Calculated properties

Formula  Case  Functional  Remark  Result
N on O's site near the interface of amorphous Al2O3 on amorphous InGa3Zn2O8  2.5 Å into the amorphous InGa3Zn2O8 from interface 1, at a site bonded to 2 Ga + 2 Zn  TASK  one site in one model; includes a wider rearrangement of the stack; the same calculation in HSE06 missed its lab check  U_eff = E(q+1) + E(q−1) − 2E(q) at q = 0 0.10 eV
V_C near the interface of SiO2 on polar 4H-SiC surfaces (interface model 3)  3.2 Å into the 4H-SiC from interface 2, the C face, (000-1), of 4H-SiC against SiO2, at a site bonded to 4 Si  TASK  one site in one model; a nearby site is lower; a lower state of another sort isn't counted; includes a wider rearrangement of the stack; involves a charge that breaks a bond of the interface's own; the same calculation in HSE06 missed its lab check  U_eff = E(q+1) + E(q−1) − 2E(q) at q = +1 -0.37 eV